DFT-PBE predicts that InAlBAs3 (P3m1, trigonal) has a lowest Γ-point phonon frequency excluding acoustic modes (imaginary reported as negative) of 46.29 1/cm.
PET-OMAD-S (machine-learned potential) predicts that HfTiSi4 (hafnium titanium silicide) (Amm2, orthorhombic) has a lowest Γ-point phonon frequency excluding acoustic modes (imaginary reported as negative) of 152.4 1/cm.
Stillinger-Weber (force field) predicts that CdHgSTe (P3m1, trigonal) has a lowest Γ-point phonon frequency excluding acoustic modes (imaginary reported as negative) of 55.77 1/cm.
PET-OMAD-S (machine-learned potential) predicts that Ag2InN2I (I-4m2, tetragonal) has a lowest Γ-point phonon frequency excluding acoustic modes (imaginary reported as negative) of 53.87 1/cm.
DFT-PBE predicts that Hg2SSe (P3m1, trigonal) has a lowest Γ-point phonon frequency excluding acoustic modes (imaginary reported as negative) of 22.75 1/cm.
MACE-MPA-0 (machine-learned potential) gives Cu2InAlO4 (copper indium aluminum oxide) (P-3m1, trigonal) a lowest Γ-point phonon frequency excluding acoustic modes (imaginary reported as negative) of 48.42 1/cm.
DFT-PBEsol gives PbGeCSi (P3m1) a lowest Γ-point phonon frequency excluding acoustic modes (imaginary reported as negative) of 62.15 1/cm.
DFT-PBE predicts that Fe3Ni2 (Fmmm) has a lowest Γ-point phonon frequency excluding acoustic modes (imaginary reported as negative) of 66.48 1/cm.
PET-MAD-S 1.6+D3(BJ) (machine-learned potential) gives Sb2SSeTe (R3m, rhombohedral) a lowest Γ-point phonon frequency excluding acoustic modes (imaginary reported as negative) of 59.83 1/cm.
DFT-PBE predicts that zinc metastannate (C2/m, monoclinic) has a lowest Γ-point phonon frequency excluding acoustic modes (imaginary reported as negative) of 82.77 1/cm, an ε∞ (isotropic average) of 4.052 and a direction-averaged n(0) of 2.013.
PET-OMAD-S (machine-learned potential) gives CuSn4AuBi4 (C2) a lowest Γ-point phonon frequency excluding acoustic modes (imaginary reported as negative) of 25.39 1/cm.
PET-OMat-S (machine-learned potential) gives Fe3Co2Ni (P4/mmm) a lowest Γ-point phonon frequency excluding acoustic modes (imaginary reported as negative) of 138.0 1/cm.
PET-OMAD-S (machine-learned potential) predicts that Ga2AlPAs2 (Imm2, orthorhombic) has a lowest Γ-point phonon frequency excluding acoustic modes (imaginary reported as negative) of 71.83 1/cm.
PET-OMat-S (machine-learned potential) predicts that intermetallic Co2Ag (I4/mmm, tetragonal) has a lowest Γ-point phonon frequency excluding acoustic modes (imaginary reported as negative) of 110.2 1/cm.
PET-MAD-S 1.6+D3(BJ) (machine-learned potential) predicts that intermetallic BaSrBi (Imm2, orthorhombic) has a lowest Γ-point phonon frequency excluding acoustic modes (imaginary reported as negative) of 41.03 1/cm.
DFT-PBEsol predicts that GaAl4PSb4 (R3m, rhombohedral) has a lowest Γ-point phonon frequency excluding acoustic modes (imaginary reported as negative) of 35.25 1/cm.